First-principles data

r2SCAN predicts that CsPbInCl₆ (space group P312) has a calculated width of the largest electronic gap close to EF of 3.917 eV and a calculated gap between the highest occupied and lowest unoccupied levels of 3.917 eV.
LDA predicts that LiNbOsSn (space group F-43m) (remark: doubtful: it includes the strain energy of another functional's geometry) has a heat of formation of -0.31 eV/atom.
TPSS predicts that PdSe2 (space group Pa-3) has a near-Fermi-level density of states (DOS, window half-width ≈ 0.4 eV) of 0.595 states/eV per atom.
r2SCAN gives Si substituting for C (site 1 of 2) in Ti2CN (space group P-1) (1 in 6) a lattice parameter a of 3.071 angstrom, a b-axis length of 5.330 angstrom, a lattice parameter c of 8.124 angstrom, an average distance from the dopant site to its 6 nearest neighbors of 2.315 angstrom and a volumetric strain based on volume per atom of 4.844 %.